Q: What does GW (G0W0 from PBEsol) give for a free-standing 2D crystal of monoclinic Zr2Sn2S7Se (No. 6) (number of layers: 2)?
A: The calculated smallest direct gap is 1.250 eV.

Task: estimate the GAM result for a substitutional Ge impurity at the Si site (GeSi) in orthorhombic HfWSi (No. 62) (1 in every 8 substituted).
Answer: density of states within about 0.4 eV of the Fermi level 0.402 states/eV per atom

Task: estimate the DFT (r2SCAN) result for a neutral vacant Ta site (Va_Ta) in cubic TaVRuAl (No. 216) (calculated in a cell of 32 atoms) (remark: doubtful: the moment doesn't fit the electron count, so bands are partly filled on this k-mesh).
Answer: net spin moment of the cell 19.17 μB and largest spin moment on one atom 2.198 μB

Task: estimate the HSE03 result for the (11-20) hexagonal VNiGa surface (No. 187) (d_slab = 4.1 Å).
Answer: density of states within about 0.2 eV of the Fermi level 1.046 states/eV per atom

Q: What does HSE06+D3(BJ) give for trigonal GeBiTe3 (No. 162)?
A: The hole mass (harmonic mean over directions) is 0.167 m_e.

Q: What does DFT (r2SCAN) give for a substitutional Hg impurity at the Cd site (HgCd) in cubic Rb2CdZnF6 (No. 225) (1 in every 4 substituted)?
A: The median energy of the optical transitions is 14.59 eV.

Q: What does r²SCAN+D3(BJ) give for trigonal InBi4Te7 (No. 164)?
A: The lattice constant a is 4.376 Å and the lattice constant c is 24.56 Å.

Q: What does DFT-PBEsol give for a (100) film of La3B2N4 (about 7 Å thick)?
A: The lattice constant a is 6.365 Å, the lattice constant b is 10.91 Å, the mean distance to the nearest neighbour is 1.774 Å and the height between the outermost atoms is 5.633 Å.

Q: What does r²SCAN+D3(BJ) give for monoclinic Sn4Si4CGe7 (No. 8)?
A: The formation energy is 0.20 eV/atom.

Q: What does DFT (r2SCAN) give for hexagonal lithium antimonide (No. 194)?
A: The calculated widest gap near the Fermi level is 0.815 eV and the calculated gap between filled and empty levels is 0.815 eV.
Measurements on Li3Sb (P63/mmc) find a band gap of 1.0 eV (hexagonal, n-type photocathode).

Q: What does DFT-PBEsol give for orthorhombic YAuSi (No. 36)?
A: The density of states within about 0.4 eV of the Fermi level is 0.452 states/eV per atom, the shear modulus (Hill average) is 45.47 GPa, the Young's modulus (Hill average) is 118.3 GPa, the Poisson's ratio (Hill average) is 0.301, the longitudinal speed of sound in a polycrystal is 4.273 km/s and the transverse speed of sound in a polycrystal is 2.280 km/s.

Q: What does DFT (r2SCAN) give for a neutral N vacancy (site 2 of 4) in ScAlN2 (P2/m) (48-atom cell)?
A: The calculated widest gap near the Fermi level is 0.652 eV and the calculated gap between filled and empty levels is 0.000 eV.